{"compound": "Ca2Au2MgZn3Ga2", "space_group": "C2", "method": "WC", "remark": "doubtful: it includes the strain energy of another functional's geometry", "energy of mixing from CaAuZn2Ga and CaAuMg2Ga in the I4mm structure [meV/atom]": -9.848}